DFT results

Mg₃Rh₈Y in R3m by r2SCAN → unscreened plasma energy of free electrons 4.75 eV, least unscreened plasma energy over polarisations 4.59 eV, lowest plasmon 9.41 eV, plasmonic quality −ε1/ε2 at 633 nm 0.72, sunlight absorbed by an opaque piece 29 %, daylight through a 10 nm film 19 %
RhTiZn in P3̄m1 by r2SCAN → unscreened plasma energy of free electrons 3.32 eV, least unscreened plasma energy over polarisations 2.94 eV, lowest plasmon 14.65 eV, plasmonic quality −ε1/ε2 at 633 nm 0.09, sunlight absorbed by an opaque piece 43 %, daylight through a 10 nm film 25 %
InLa₂Rh₄Sn₃ in P4̄m2 by r2SCAN → unscreened plasma energy of free electrons 3.75 eV, least unscreened plasma energy over polarisations 2.54 eV, lowest plasmon 12.81 eV, sunlight absorbed by an opaque piece 43 %, daylight through a 10 nm film 30 %, width of hyperbolic range 0.00 eV
B₂Pt₃Rh in Pm by r2SCAN → unscreened plasma energy of free electrons 5.29 eV, least unscreened plasma energy over polarisations 4.21 eV, lowest plasmon 16.72 eV, sunlight absorbed by an opaque piece 44 %, daylight through a 10 nm film 27 %, width of hyperbolic range 0.00 eV